First-principles data

LDA gives the (100) ordered Ga$_{0.2}$Al$_{0.8}$P$_{0.2}$As$_{0.8}$ surface in Imm2 (8.0 Å thick film) (remark: doubtful: it includes the strain energy of another functional's geometry) a surface formation energy of 0.90 J m⁻².
r²SCAN gives AgLa$_{3}$O$_{6}$ in P2/m a cell length a of 3.980 angstrom, a unit-cell parameter b of 5.753 angstrom and a lattice parameter c of 6.975 angstrom.